rev-vdW-DF2//r2SCAN+rVV10 predicts that the removal of one surface atom as CCl(g) on initially bare diamond(100), with symmetric dimers (2×1), after adsorbing 4.0 HCl per nm² (simulation cell with a 1.01 nm² cross-section parallel to the surface) (remark: not checked against measurements; an upper bound; its electronic state is in doubt; r2SCAN+rVV10's magnetism here may be an artefact) has a removal energy of the most easily removed site found, with surface species providing any ligands of 8.94 eV.

LAK on r2SCAN geometries gives an O atom (neighbours Ga at 1.87 Å (which has 4 O), In at 2.06 Å (3 O), In at 2.18 Å (5 O); 3.45 Å from the defect) at an O vacancy holding one H (charge 0; as H on metal; the missing O was bonded to 2 In and 1 Zn; nearest metals In at 1.6 Å, Zn at 2.4 Å, In at 2.4 Å, Ga at 3.0 Å and In at 3.7 Å) in amorphous InGaZnO4 of low density (4.75 g/cm³) (remark: a learned potential made the glass; it may ionize in a larger cell; this form is never the stable one in HSE06) a s contribution to the local spin moment in the PAW sphere of 0.005 electrons and an atomic p spin population (PAW sphere) of 0.045 electrons.

LDA predicts that wz-AlN:Li,P with 4.17% Li and 4.17% P as percentages of all cation sites (σ = 0, Al<sub>44</sub>Li<sub>2</sub>P<sub>2</sub>N<sub>48</sub> SQS (one configuration), homogeneous P reversal, wurtzite → h-BN-like → inverted wurtzite) (remark: the same calculation in r2SCAN+rVV10 missed its lab check; real films switch at far lower fields) has an intrinsic coercive field for forward switching, from the steepest slope of the energy path of 26.9 MV/cm and a backward-switching intrinsic E<sub>c</sub>, from the steepest gradient of the energy–polarization path of 26.6 MV/cm.

r2SCAN predicts that an O atom (bonded to 2 In and 2 Zn; 2.63 Å from the defect) at an O vacancy (charge +2; the missing O was bonded to 1 In and 3 Zn; nearest metals Zn at 2.4 Å, In at 2.4 Å, Zn at 2.5 Å, Zn at 2.7 Å and Zn at 2.9 Å) in amorphous ternary oxide containing indium and zinc in a mole ratio of 1 to 3 (remark: such values missed their lab check; a learned potential made the glass) has a nuclear quadrupole coupling constant C_Q of ¹⁷O of 4.78 MHz and an asymmetry parameter of the nuclear quadrupole interaction of 0.69.

HSE06 on r2SCAN+rVV10 geometries gives the HfSSe-on-SnS<sub>2</sub> bilayer, AbC AbC stacked, with the HfSSe layer ordered Se-Hf-S upward (stacking written from the bottom layer up, anion sites capitalized, lattice mismatch fully accommodated by strain) (remark: not checked against measurements) a computed energy gap of 1.33 eV.

PBEsol gives Ag diffusion along the Σ3 (111)[1-10] symmetric tilt grain boundary in fcc Cu (remark: the same calculation in r2SCAN missed its lab check) an energy difference between substitutional Ag and the most stable state of Ag there of 0.00 eV and an energy difference between the substitutional Ag–vacancy pair on Cu sites and the most stable state of Ag there of 1.11 eV.

r2SCAN gives an O atom (bonded to 2 In and 2 Zn; 2.59 Å from the defect) at an O vacancy (charge 0; the missing O was bonded to 2 In and 2 Zn; nearest metals In at 1.6 Å, In at 1.8 Å, Zn at 2.3 Å, Zn at 2.5 Å and Zn at 3.2 Å) in amorphous In-Ga-Zn oxide (In:Ga:Zn = 3:1:1) (remark: such values missed their lab check; a learned potential made the glass; includes a lasting rearrangement of the glass) a nuclear quadrupole coupling constant C_Q of ¹⁷O of -2.05 MHz and an asymmetry parameter of the nuclear quadrupole interaction of 0.88.

rev-vdW-DF2 predicts that an ordered monolayer of the thiol C6HF5S (R-SH → RS* + ½ H2, R = pentafluorophenyl) on bare RuAl(110) (2.66 molecules per nm², 1 per cell) (remark: this kind of calculation missed its lab check; r2SCAN+rVV10's magnetism here may be an artefact; a packing with broken molecules is lower, so the layer may not last) has a coating thickness t (highest atom of the surface before coating to highest atom of the monolayer, H ignored) of 5.9 Å.

LAK on r2SCAN geometries predicts that an H atom (neighbours Ga at 1.74 Å (which has 4 O), Zn at 1.74 Å (3 O); nearest O at 2.52 and 2.54 Å) at an O vacancy holding one H (charge 0; as H on metal; the missing O was bonded to 2 Ga and 2 Zn; nearest metals Zn at 1.8 Å, Ga at 1.9 Å, Ga at 2.0 Å, Zn at 2.2 Å and Ga at 3.3 Å) in amorphous ternary oxide containing gallium and zinc in a mole ratio of 5 to 1 (remark: a learned potential made the glass; it may ionize in a larger cell; this form is never the stable one in HSE06) has a s contribution to the local spin moment in the PAW sphere of 0.026 electrons.

r2SCAN ΔSCF on r2SCAN+rVV10 geometries predicts that a surface Ge atom (bonded to 3 Ge, and to Hf of the adsorbate; 0.2 Å below the adsorbate-free surface's top heavy atom; one of 2 alike) beside intact adsorbed Hf(NMe2)4 on bare Ge(100) slab with p(2×2) dimer buckling (coverage 0.78 × 10¹⁴ cm⁻²) (remark: its lab check passed, but had no case like this; a 3p hole stands in for the 3d one) has a Ge 3d5/2 BE (vs. E<sub>vac</sub> of the adsorbate-free surface, one-point calibration to experiment) of 33.22 eV, a XPS chemical shift of Ge 3d5/2 from the substrate component of -0.58 eV, an initial-state Ge 3d5/2 chemical shift referenced to the substrate signal of -0.59 eV and a ΔBE_final(Ge 3d5/2) vs. substrate peak of 0.01 eV.

r2SCAN+rVV10 predicts that the band of the O-H stretch of weakly hydrogen-bonded OH bonded to Si (one mode per cell) at the reacting site after the step O-H* + SiMe3(NC4H8) → O-SiMe2(NC4H8)* + CH4 on (101) surface of α-cristobalite SiO<sub>2</sub> with 4.9 Q³ silanols/nm² (cell covering 1.6 square nanometres) (remark: not checked against measurements; the product may have lower forms) has an integrated IR absorption intensity per cell, polarised along the surface normal of 6.3 km/mol.

TASK predicts that a Si vacancy near the interface of SiO2 on Si(111) (4.0 Å into the Si from interface 1, at a site bonded to 4 Si) (remark: one site in one model; one charge is only metastable; a nearby site is lower; a lower state of another sort isn't counted; the same calculation in HSE06 missed its lab check) has a +2/+1 trap level above the silicon valence band edge of -0.50 eV and a +1/0 trap level above the silicon valence band edge of -0.33 eV.

r2SCAN-D4/SMD//B3LYP-D4 with no outer waters predicts that the exchange equilibrium [TiO(OH)<sub>4</sub>]^2- + C<sub>7</sub>H<sub>6</sub>O<sub>3</sub> <=> [Ti(C<sub>7</sub>H<sub>4</sub>O<sub>3</sub>)(OH)<sub>4</sub>]^2- + H<sub>2</sub>O in aqueous medium (ligand, in any protonation state: salicylate) (remark: not checked against measurements, and ωB97M-V/SMD's mean absolute error on binding constants is 9.3 log units) has a log10(K<sub>eq</sub>) at T = 25 °C of 13.5.

HSE06 gives a defect pair of nitrogen replacing oxygen and boron replacing magnesium in rock salt MgO (charge -1, spin 1/2, about Cs symmetry, nucleus: O with 5 Mg at 1.95 to 2.05 Å, 2.81 Å from the atom with the most spin) (remark: this charge is never the stable one) a principal component of A(¹⁷O) with the smallest absolute value of -27.7 MHz, a ¹⁷O principal hyperfine coupling constant (middle by magnitude) of -27.8 MHz, a ¹⁷O A-tensor eigenvalue of largest magnitude of -40.5 MHz and a core spin-polarisation contribution to A<sub>iso</sub>(¹⁷O) of 2.81 MHz.

B2GP-PLYP-D3(BJ)//ωB97X-D3(BJ) predicts that the gas-phase dissociation Se(NH2)(OtBu) → Se(OtBu) + NH2 (remark: not checked against measurements) has an energy required to break the bond at T = 0 K of 2.48 eV.

r2SCAN ΔSCF predicts that an O atom (neighbours Ga at 1.80 Å (which has 4 O), Zn at 1.91 Å (5 O), Zn at 1.92 Å (4 O)) in amorphous In-Ga-Zn oxide (In:Ga:Zn = 3:2:1) (defect-free, quenched sample 5) (remark: not checked against measurements; a learned potential made the glass) has an O 1s core-level binding energy shift relative to the O average in the defect-free film of 0.07 eV.